compound; symmetry; case; method; result
D019 Fe3Ga; P63/mmc; -1.6% biaxial strain in the (10-10) plane; HSE06; calculated electronic band gap 0.00 eV
PdCo2InSb; P3m1, no. 156; -; HSE06; volume 16.1 Å^3/atom
TiTa2W3N6; P3m1; -; r2SCAN; near-Fermi-level density of states (DOS, window half-width ≈ 0.4 eV) 0.355 states/eV per atom
SrZrV2O8; P-3m1, no. 164; -; r2SCAN0; volume 15.4 Å^3/atom